amorphous HfO2 on monolayer WSe2, Hf atom (bonded to 1 H at 1.87 Å and 6 O at 2.03 to 2.51 Å; bonded to the added H; 2.7 Å into the amorphous HfO2 from the interface) at interstitial H (charge -1; 1.2 Å into the amorphous HfO2 from the interface) in a stack
functional: HSE06 on HSE06+D3(BJ) geometries
remark: one small model of the interface
hafnium partial atomic charge (IAO scheme, ground state): 1.40 e

HfO2 on (001)-oriented Si, Hf atom (bonded to 7 O at 2.04 to 2.36 Å; 3.1 Å from the defect's centre; 3.0 Å into the amorphous HfO2 from the interface) at an O vacancy with added 2 H (charge 0; at the interface) in a stack
functional: HSE06
remark: one small model of the interface
hafnium partial atomic charge (IAO scheme, ground state): 1.53 e